Computed values

Formula  Space group  Functional  Interband ε2 (0.5 eV)  Interband ε2 (0.75 eV)  Interband ε2 (1 eV)  Interband ε2 (1.25 eV)  Interband ε2 (1.5 eV)  Interband ε2 (2 eV)
calcium magnesium rhodium antimonide Ca2MgRh4Sb3  P-4m2, tetragonal  r²SCAN  61  38  34  24  19  16